{"compound": "RuPt5", "space_group": "P4/mmm", "system": "(110) surface, 7.7 Å film", "method": "HSE06", "work function φ [eV]": 5.60}
{"compound": "(001)-oriented Mo8TaTi3 surface", "space_group": "#71", "system": "4.8 Å film", "method": "SG4", "work function φ [eV]": 3.77}
{"compound": "AsCd2Sb3Si2", "space_group": "#5", "method": "HSE06", "G_Hill [GPa]": 28.76, "polycrystalline Young's modulus (Hill) [GPa]": 73.59, "enthalpy of mixing ΔH_mix from the I-42d end members CdSiAs2 and CdSiSb2 [meV atom⁻¹]": 12.80, "Voigt-Reuss-Hill Poisson ratio ν_VRH": 0.279, "polycrystalline longitudinal sound velocity [km s⁻¹]": 4.231, "isotropic aggregate VS [km s⁻¹]": 2.341}
{"compound": "In3GaN4", "space_group": "R-3m", "method": "r2SCAN", "cell parameter a [Å]": 3.222, "length of lattice vector c [Å]": 31.65}
{"compound": "KLaFe2O6", "space_group": "P4/mmm", "system": "neutral La vacancy, 40-atom cell, from the pure elements", "method": "HSE06", "remark": "doubtful: it includes the strain energy of another functional's geometry", "defect formation enthalpy ΔHf [eV]": 14.30}
{"compound": "(110)-oriented AsBa2BiCd surface", "space_group": "#36", "system": "9.1 Å film", "method": "HISS", "theoretical bandgap energy [eV]": 1.07}
{"compound": "(100)-oriented Ga2MgY2 surface", "space_group": "#127", "system": "3.7 Å film", "method": "PET-OMAD-S (machine-learned potential)", "surface energy per unit area [J m-2]": 1.29}
{"compound": "GeBiTe3", "space_group": "P-1", "system": "neutral Te vacancy (6-fold site), 30-atom cell", "method": "r²SCAN+rVV10", "N(E) within ~0.4 eV of EF [states/eV per atom]": 0.405}
{"compound": "CdMg3O6Zn2", "space_group": "#25", "system": "Hg atom occupying a Zn lattice site (site 1 of 2), 1 in 8", "method": "AM05", "remark": "doubtful: it includes the strain energy of another functional's geometry", "substitutional energy [eV]": 2.26}
{"compound": "(110)-oriented HfMoO4 surface", "space_group": "#141", "system": "7.0 Å film", "method": "r²SCAN+D3(BJ)-ATM", "largest on-site spin moment [μB]": 1.344}
{"compound": "Nb6Mo", "space_group": "C2/m", "method": "SOGGA", "N(E) within ~0.2 eV of EF [states/eV per atom]": 1.253}
{"compound": "Fe15Ni", "space_group": "Pm-3m", "method": "PBEsol+DMFT", "maximum dynamically screened moment of a d shell in the paramagnetic state [μB]": 2.018, "largest instantaneous d-shell moment m_inst [μB]": 2.472}